Computed values

We ran PET-OMat-S (machine-learned potential) on LiScTa (P63/mmc, No. 194) (remark: without LO-TO splitting) and found that its highest phonon wavenumber at q = 0 (without LO–TO splitting) is 424 cm^-1.